crystal & system & method & remark & E_TS relative to the separated reactants [eV] & E_TS(inhibited) − E_TS(uninhibited), each at its best site [eV] \\
\hline
amorphous HfO2 with 6.7 OH/nm² & reaction O-H* + HfCl4 → O-HfCl3* + HCl at a full inhibitor layer of 1,3-dimethylimidazol-2-ylidene (bound by IMe + H* → C5H9N2*; 0.8 per nm²), surface cell area 1.19 nm² & ωB97M-V//r²SCAN+rVV10 & not checked against measurements; from a constrained structure, not a true saddle; one patch of a glass that a learned potential made; the products lie above the transition state & -1.80 & -0.20 \\